In2SeBr4 (I4/mmm) was studied in DFT-PBEsol, where its lowest optical phonon at the zone centre (negative if imaginary) equals 24.68 cm⁻¹. Within r2SCAN+D4, Li1 N1 Se1 Th1 (No. 166) is found to have a lowest optical phonon at the zone centre (negative if imaginary) of 83.61 cm⁻¹, a mean electronic relative permittivity of 6.115, a long-wavelength refractive index (mean over directions) of 2.473 and a birefringence (extraordinary less ordinary index) of -0.042. Within DFT-PBEsol, Sr4ZrPb3O12 (P-1) (-0.8% biaxial strain in the (010) plane) is found to have a lowest optical phonon at the zone centre (negative if imaginary) of 70.09 cm⁻¹, a mean electronic relative permittivity of 5.657 and a long-wavelength refractive index (mean over directions) of 2.378. MgCdO2 (R3m) (+3.6% biaxial strain in the (0001) plane) was studied in DFT-PBEsol, where its lowest optical phonon at the zone centre (negative if imaginary) equals 95.24 cm⁻¹, its mean lattice thermal conductivity at 300 K equals 18.40 W/(m K), its lattice thermal conductivity across the c axis at 300 K equals 21.10 W/(m K) and its mean lattice thermal conductivity at 300 K with a single isotope of each element equals 19.53 W/(m K). K1 La1 Se2 (No. 164) was studied in DFT-r2SCAN, where its lowest optical phonon at the zone centre (negative if imaginary) equals 70.71 cm⁻¹, its mean lattice thermal conductivity at 300 K equals 3.076 W/(m K), its lattice thermal conductivity across the c axis at 300 K equals 3.973 W/(m K), its lattice thermal conductivity along the c axis at 300 K equals 1.284 W/(m K) and its mean lattice thermal conductivity at 300 K with a single isotope of each element equals 3.115 W/(m K). Within DFT-r2SCAN, Cs2 I4 Se1 (No. 139) (ε_biax = -2.4% in the (001) plane) is found to have a lowest optical phonon at the zone centre (negative if imaginary) of 13.13 cm⁻¹, a mean electronic relative permittivity of 3.754 and a long-wavelength refractive index (mean over directions) of 1.938. Within DFT-PBEsol, Cu2 Ge1 La6 Se14 Si1 (No. 143) (uniaxial [11̄00] strain of -2.4%) is found to have a lowest optical phonon at the zone centre (negative if imaginary) of 43.31 cm⁻¹. Within DFT (LDA), Al1 Ga1 S2 Se1 (No. 8) (ε_biax = +1% in the (100) plane) is found to have a lowest optical phonon at the zone centre (negative if imaginary) of 88.21 cm⁻¹. Cu2 Ga3 La1 (No. 191) was studied in DFT-HSE06, where its lowest optical phonon at the zone centre (negative if imaginary) equals 83.78 cm⁻¹. Ga3 Rh2 Ru1 Sc3 (No. 189) was studied in DFT-PBEsol, where its lowest optical phonon at the zone centre (negative if imaginary) equals 65.80 cm⁻¹, its resistivity from phonons at 300 K (in the basal plane) equals 88.85 μΩ cm, its resistivity from phonons at 300 K (along c) equals 44.30 μΩ cm, its electron-phonon coupling constant λ equals 0.653 and its electrons' mean free path at 300 K equals 2.954 nm. CaLaNi2Si4 (Amm2) (+3% biaxial strain in the (100) plane, other dimensions held) was studied in SevenNet-l3i5 (machine-learned potential), where its lowest optical phonon at the zone centre (negative if imaginary) equals 64.96 cm⁻¹. Cu2 K1 Na1 Se2 (No. 164) (ε_biax = -3% in the (0001) plane) was studied in PET-OMAD-S+D3(BJ) (machine-learned potential), where its lowest optical phonon at the zone centre (negative if imaginary) equals 59.89 cm⁻¹. C5 Ge1 Si4 (No. 156) was studied in PET-MAD-S 1.6 (machine-learned potential), where its lowest optical phonon at the zone centre (negative if imaginary) equals 133.8 cm⁻¹, its mean lattice thermal conductivity at 300 K equals 229.5 W/(m K), its lattice thermal conductivity across the c axis at 300 K equals 281.7 W/(m K), its lattice thermal conductivity along the c axis at 300 K equals 125.1 W/(m K) and its mean lattice thermal conductivity at 300 K with a single isotope of each element equals 286.6 W/(m K). Within DFT-HSE06, In3Al2P4Sb (Imm2) (+1.6% uniaxial strain along [100]) is found to have a lowest optical phonon at the zone centre (negative if imaginary) of 48.30 cm⁻¹. Within DFT-HSE06, AuCuSb (F-43m) (on the lattice of AuSnSb) is found to have a lowest optical phonon at the zone centre (negative if imaginary) of -50.61 cm⁻¹. Al2 In1 S3 (No. 12) was studied in PET-OMat-S+D3(BJ) (machine-learned potential), where its lowest optical phonon at the zone centre (negative if imaginary) equals 58.58 cm⁻¹. Within DFT-HSE06, InNbCu4 (F-43m) is found to have a lowest optical phonon at the zone centre (negative if imaginary) of 91.31 cm⁻¹. Within PET-MAD-S 1.6 (machine-learned potential), Ge2 Ta1 Ti2 V1 (No. 115) is found to have a lowest optical phonon at the zone centre (negative if imaginary) of 109.6 cm⁻¹. Within DFT-PBEsol, As2 Cd2 P1 Sb1 Si2 (No. 5) ([010] axis strained by +2%, remaining dimensions unchanged) is found to have a lowest optical phonon at the zone centre (negative if imaginary) of 46.29 cm⁻¹. InAl3N2P2 (Cm) was studied in DFT-r2SCAN, where its lowest optical phonon at the zone centre (negative if imaginary) equals 60.21 cm⁻¹. Within N12, Cl3 Cs1 K2 (No. 164) (using the CsK₂Br₃ cell parameters) is found to have a lowest optical phonon at the zone centre (negative if imaginary) of 23.83 cm⁻¹. Within vdW-DF3-opt2, Sc3InO (Pm-3m) is found to have a lowest optical phonon at the zone centre (negative if imaginary) of 151.7 cm⁻¹. Within DFT-r2SCAN, C4A3 (Ca₄Al₆O₁₃) (No. 217) is found to have a lowest optical phonon at the zone centre (negative if imaginary) of 67.08 cm⁻¹. Sb6GaP4As3 (R3m) (on the lattice of In6GaP4As3) was studied in DFT-PBEsol, where its lowest optical phonon at the zone centre (negative if imaginary) equals -55.57 cm⁻¹. Mn2SnS4 (Cmmm) (+1.5% shear strain between [010] and [100]) was studied in DFT-PBEsol, where its lowest optical phonon at the zone centre (negative if imaginary) equals 69.58 cm⁻¹. Within DFT-r2SCAN, AgZnVO4 (I-4) (+1.6% biaxial strain in the (100) plane) is found to have a lowest optical phonon at the zone centre (negative if imaginary) of 62.65 cm⁻¹. Cu2 S2 Sr1 (No. 139) was studied in optPBE-vdW, where its lowest optical phonon at the zone centre (negative if imaginary) equals 64.63 cm⁻¹. Within DFT (LDA), Ca1 Na1 P1 (No. 129) is found to have a lowest optical phonon at the zone centre (negative if imaginary) of -61.11 cm⁻¹. Ca2 Li1 O1 P1 (No. 123) was studied in DFT-PBEsol, where its lowest optical phonon at the zone centre (negative if imaginary) equals 116.5 cm⁻¹. Within PET-OMat-S (machine-learned potential), Cd1 Hg2 S1 Te3 Zn1 (No. 38) (ε_biax = -1.6% in the (001) plane) is found to have a lowest optical phonon at the zone centre (negative if imaginary) of 18.14 cm⁻¹. Ge5 Sn3 (No. 215) was studied in DFT-r2SCAN, where its lowest optical phonon at the zone centre (negative if imaginary) equals 58.44 cm⁻¹. Ca3 O4 Zn1 (No. 6) was studied in DFT-PBEsol, where its lowest optical phonon at the zone centre (negative if imaginary) equals 63.99 cm⁻¹.